Formula & Case & Theory & Remark & Result \\
\hline
wurtzite GaN with Sc on 50% of the cation sites & (0001) film at +3% biaxial strain, one quasi-random Ga24Sc24N48 cell & r2SCAN+rVV10 & - & CN_eff(Ga) 3.9; mean bond distance of Ga to its bonded neighbours 1.982 Å; CN_eff(Sc) 4.2; mean bond distance of Sc to its bonded neighbours 2.127 Å; CN_eff(N) 4.0; mean bond distance of N to its bonded neighbours 2.044 Å \\
wurtzite-type GaN containing O at 6.25% of anion sites and charge-balancing cation vacancies at 2.08% of cation sites & unstrained Ga₄₇N₄₅O₃ supercell & r2SCAN+rVV10 & - & CN_eff(Ga) 4.0; mean bond distance of Ga to its bonded neighbours 1.939 Å; CN_eff(N) 4.0; mean bond distance of N to its bonded neighbours 1.941 Å; CN_eff(O) 3.0; mean bond distance of O to its bonded neighbours 1.896 Å \\
t-Hf₀.₅Zr₀.₅O₂:Ga (P42/nmc) with 18.8% Ga on the cation sublattice and 4.69% charge-compensating V_O on the O sublattice & cell and ions relaxed to zero stress, single Hf₁₃Zr₁₃Ga₆O₆₁ SQS cell & r2SCAN+rVV10 & the tetragonal cell is distorted, and is tetragonal only on average & CN_eff(Ga) 4.5; mean bond distance of Ga to its bonded neighbours 1.912 Å; CN_eff(Hf) 6.7; mean bond distance of Hf to its bonded neighbours 2.132 Å; CN_eff(Zr) 6.3; mean bond distance of Zr to its bonded neighbours 2.132 Å \\
Sc-doped layered hexagonal GaN (12.5% of cation sites, layers held flat) & cell and ions relaxed to zero stress, single Ga₄₂Sc₆N₄₈ SQS cell & r2SCAN+rVV10 & - & CN_eff(Ga) 3.7; mean bond distance of Ga to its bonded neighbours 1.960 Å; CN_eff(Sc) 4.6; mean bond distance of Sc to its bonded neighbours 2.108 Å; CN_eff(N) 3.8; mean bond distance of N to its bonded neighbours 1.976 Å \\
layered hexagonal (held flat) GaN with La on 16.7% of the cation sites & clamped to the wurtzite phase's (0001) plane at -3% biaxial strain, one quasi-random Ga40La8N48 cell & r2SCAN+rVV10 & - & CN_eff(Ga) 3.3; mean bond distance of Ga to its bonded neighbours 1.897 Å; CN_eff(La) 4.0; mean bond distance of La to its bonded neighbours 2.393 Å; CN_eff(N) 2.8; mean bond distance of N to its bonded neighbours 1.904 Å \\
wurtzite-type GaN with Sc substituting 25% of the cations in c-axis-oriented columns & unstrained Ga₃₆Sc₁₂N₄₈ supercell & r2SCAN+rVV10 & - & CN_eff(Ga) 4.0; mean bond distance of Ga to its bonded neighbours 1.953 Å; CN_eff(Sc) 4.0; mean bond distance of Sc to its bonded neighbours 2.078 Å; CN_eff(N) 3.9; mean bond distance of N to its bonded neighbours 1.977 Å \\
NaCl-type GaN with zinc substituting for 18.8% of the cations and charge-balancing vacancies at 6.25% of the nitrogen positions & cell and ions relaxed to zero stress, single Ga₃₉Zn₉N₄₅ SQS cell & r2SCAN+rVV10 & - & CN_eff(Ga) 5.3; mean bond distance of Ga to its bonded neighbours 2.072 Å; CN_eff(Zn) 5.3; mean bond distance of Zn to its bonded neighbours 2.170 Å; CN_eff(N) 5.5; mean bond distance of N to its bonded neighbours 2.084 Å \\
zinc blende GaN with Ca on 4.17% of the cation sites and Zr on 4.17% of the cation sites & stress-free, one quasi-random Ga44Ca2Zr2N48 cell & r2SCAN+rVV10 & - & CN_eff(Ga) 4.0; mean bond distance of Ga to its bonded neighbours 1.950 Å; CN_eff(Zr) 4.0; mean bond distance of Zr to its bonded neighbours 2.058 Å; CN_eff(Ca) 4.0; mean bond distance of Ca to its bonded neighbours 2.227 Å \\
Y-doped layered hexagonal GaN (16.7% of cation sites, layers held flat) & epitaxial constraint: wurtzite-phase (0001), biaxial strain +3%, single quasirandom configuration, Ga₄₀Y₈N₄₈ & r2SCAN+rVV10 & - & CN_eff(Ga) 3.4; mean bond distance of Ga to its bonded neighbours 1.934 Å; CN_eff(Y) 4.5; mean bond distance of Y to its bonded neighbours 2.227 Å; CN_eff(N) 3.2; mean bond distance of N to its bonded neighbours 1.956 Å \\
layered hexagonal (held flat) Ga0.75Sc0.25N with Gd on 16.7% of the cation sites & stress-free, one quasi-random Ga28Sc12Gd8N48 cell & r2SCAN+rVV10 & - & CN_eff(Ga) 3.8; mean bond distance of Ga to its bonded neighbours 2.001 Å; CN_eff(Gd) 4.7; mean bond distance of Gd to its bonded neighbours 2.282 Å; CN_eff(Sc) 4.6; mean bond distance of Sc to its bonded neighbours 2.136 Å \\
(Ga, F)-codoped Hf₀.₅Zr₀.₅O₂ in the antipolar Pbca structure (6.25% cation and 3.12% anion substitution, respectively) & cell and ions relaxed to zero stress, single Hf₁₅Zr₁₅Ga₂O₆₂F₂ SQS cell & r2SCAN+rVV10 & - & CN_eff(Ga) 5.5; mean bond distance of Ga to its bonded neighbours 2.020 Å; CN_eff(Hf) 6.8; mean bond distance of Hf to its bonded neighbours 2.135 Å; CN_eff(Zr) 6.8; mean bond distance of Zr to its bonded neighbours 2.143 Å \\
In-doped layered hexagonal GaN (33.3% of cation sites, layers held flat) & epitaxial constraint: wurtzite-phase (0001), biaxial strain -1%, single quasirandom configuration, Ga₃₂In₁₆N₄₈ & r2SCAN+rVV10 & - & CN_eff(Ga) 3.1; mean bond distance of Ga to its bonded neighbours 1.848 Å; CN_eff(In) 3.5; mean bond distance of In to its bonded neighbours 2.065 Å; CN_eff(N) 3.0; mean bond distance of N to its bonded neighbours 1.890 Å \\
layered hexagonal (held flat) GaN & clamped to the wurtzite phase's (0001) plane at -1% biaxial strain & r2SCAN+rVV10 & - & CN_eff(Ga) 3.0; mean bond distance of Ga to its bonded neighbours 1.816 Å; CN_eff(N) 3.0; mean bond distance of N to its bonded neighbours 1.816 Å \\
Sc-doped layered hexagonal GaN (25% of cation sites, layers held flat) & cell and ions relaxed to zero stress, single Ga₃₆Sc₁₂N₄₈ SQS cell & r2SCAN+rVV10 & - & CN_eff(Ga) 3.9; mean bond distance of Ga to its bonded neighbours 1.983 Å; CN_eff(Sc) 4.6; mean bond distance of Sc to its bonded neighbours 2.119 Å; CN_eff(N) 4.0; mean bond distance of N to its bonded neighbours 2.015 Å \\
B-doped rocksalt Ga₀.₇₅Sc₀.₂₅N with 4.17% of the cation sites substituted & cell and ions relaxed to zero stress, single Ga₃₄Sc₁₂B₂N₄₈ SQS cell & r2SCAN+rVV10 & - & CN_eff(Ga) 5.5; mean bond distance of Ga to its bonded neighbours 2.105 Å; CN_eff(Sc) 5.8; mean bond distance of Sc to its bonded neighbours 2.193 Å; CN_eff(B) 3.0; mean bond distance of B to its bonded neighbours 1.495 Å \\
rock salt GaN with Si on 6.25% of the cation sites and compensating vacancies on 2.08% of the cation sites & stress-free, one quasi-random Ga44Si3N48 cell & r2SCAN+rVV10 & - & CN_eff(Ga) 5.9; mean bond distance of Ga to its bonded neighbours 2.096 Å; CN_eff(Si) 5.9; mean bond distance of Si to its bonded neighbours 1.942 Å; CN_eff(N) 5.7; mean bond distance of N to its bonded neighbours 2.082 Å \\